rock-salt BaO supercell with 1 of its 16 Ba atoms replaced by Ca, stress-free, space group R3m
functional: r²SCAN+rVV10
remark: not checked against measurements
average Ba bond length: 2.747 angstrom
shortest nearest-neighbour bond length at Ba sites: 2.700 angstrom
ECoN(Ba): 5.9
max. Ba displacement from ideal site: 0.08 angstrom
average Ca bond length: 2.531 angstrom
shortest nearest-neighbour bond length at Ca sites: 2.440 angstrom

monoclinic (P21/c) ZrO2 with Ba on 6.25% of the cation sites and compensating vacancies on 3.12% of the O sites, clamped to the polar phase's (001) plane at -2% biaxial strain, in its own lowest orientation, one quasi-random Zr30Ba2O62 cell
functional: r²SCAN+rVV10
average bond length of Ba: 2.572 angstrom